Computed values

(100)-oriented Nb2TiMoC4 surface (I-4m2, #119), 6.6 Å film by HISS => density of states N(E) averaged over approximately EF ± 0.2 eV 0.353 states/eV per atom
CsAg3Br6 (P1, #1) by r2SCAN+D3(BJ)-ATM => calculated widest gap in the density of states around EF 2.368 eV, calculated energy separation between the highest filled and lowest empty states 0.000 eV